Calculated properties

SiCl3I(a) → SiCl2I(a) + Cl(a) on the Si-terminated (112) face of the tetragonal polymorph of MoSi2 by harmonic transition-state theory on rev-vdW-DF2 (remark: this method missed its lab check on barriers) → base-10 logarithm of the forward reaction rate constant in s⁻¹ at 200 °C 7.1, base-10 logarithm of the forward reaction rate constant in s⁻¹ at 300 °C 8.2, base-10 logarithm of the forward reaction rate constant in s⁻¹ at 400 °C 8.9, log10 of the reverse reaction rate per site in s⁻¹ at unit coverages and 300 °C -5.2, log10 of the reaction probability per gas-surface collision at 300 °C -4.4
cobalt interstitial in amorphous SiOCN with 11% hydrogen, ground-state site in each structural model, averaged over models by HSE06 on r2SCAN geometries (remark: not checked against measurements; the glass is a bond-switching model) → double donor level (+2/+1) above Ev 1.74 eV, donor level (+1/0) above Ev 2.61 eV
Mn at the Σ7 (111) twist grain boundary in fcc Cu, dopant on Cu site, 2.58 dopant atoms/nm² by LDA + Landauer transport (remark: the same calculation in r2SCAN missed its lab check on pure metals' clean boundaries; the solute changed the boundary's structure; the functionals differ widely on the added resistance; what a magnetic solute adds depends strongly on the functional; may not be converged) → ΔγGB (specific resistance change from the clean GB) 0.115 fΩ m², specific resistance 0.218 fΩ m², mean electron reflection probability 19.6 %, Landauer conductance per unit cross-sectional area 0.8974 ×10¹⁵ S/m²
orthorhombic IrSi in Pnma, 0.2 at.% Ir-rich by RPBE + dilute-defect thermodynamics (remark: the same calculation in r2SCAN missed its lab check on diffusion in compounds; the perfect crystal would probably distort at 0 K; a lower path may exist; the crystal distorts easily, so it may depend on the cell; may not be converged with the cell's size) → Ea^eff (V_Ir, a axis, 300 °C), formation + migration 5.21 eV, Ea^eff (V_Si, a axis, 300 °C), formation + migration 2.29 eV, effective activation energy for diffusion along a via the Ir antisite-vacancy pair at 300 °C (formation + migration) 1.89 eV, effective activation energy for diffusion along a via the Si antisite-vacancy pair at 300 °C (formation + migration) 10.29 eV, Q_eff for a-axis diffusion via divacancies at 300 °C, E_f + Em 4.65 eV, Q_eff (E_f + Em) for diffusion via Ir interstitials, ∥ a, 300 °C 2.94 eV